DFT results

Calculations on a 2D sheet of ordered In<sub>0.5</sub>Ga<sub>0.5</sub>Se<sub>0.5</sub>Te<sub>0.5</sub> (bilayer, 0° twist, Se atop Te) with rev-vdW-DF2 (remark: doubtful: the differences between the cells may be largely numerical noise or rounding) yield an electron affinity χ of 4.69 eV.